DFT results

1. Ra2PbTiO6 (space group P63/mmc): DFT (r2SCAN) m*_DOS,e 0.29 m_0, hole DOS mass 6.65 m_0, smallest splitting between the lowest and next conduction bands near the conduction band minimum 0.23 eV, electron effective mass in the lightest direction 0.28 m_0, m*e along the heaviest axis 0.37 m_0, energy separation between the CBM and the opposite-spin conduction band edge 0.00 eV
2. RuSb2O6 (space group P42/mnm): DFT (r2SCAN) (remark: the magnetic order is undecided) total magnetic moment per atom 0.0 μB/atom
3. orthorhombic PtSi, (210) surface: DFT (r2SCAN) γ_surf 1.3 J m⁻²
4. L-SbOF (space group Pnma): hybrid DFT (HSE06) (remark: without LO-TO splitting) top zone-centre optical mode 619 cm-1
5. BaSrErSbO6 (space group Cm): r2SCAN+rVV10 cell volume per atom 14 Å3/atom
6. GaVO4 (space group P2/c): r2SCANh total magnetic moment per atom 0.0 μB/atom
7. CrRu5B12 (space group P-6m2), spin-orbit: if heavy: DFT (r2SCAN) ω_log 33.0 meV, electron–phonon coupling constant times mean square phonon energy (r2SCAN, including any spin–orbit correction) 489 meV²
8. alpha-ThSi2, spin-orbit: if heavy: Eliashberg theory (on r2SCAN's linear response, with PBEsol's spin-orbit correction) ξ0 (clean limit, r2SCAN + any SOC correction) 120 nm, r2SCAN pairing gap variation over the Fermi surface, with spin-orbit correction if any 28 %, electron–phonon coupling constant times mean square phonon energy (r2SCAN, including any spin–orbit correction) 422 meV²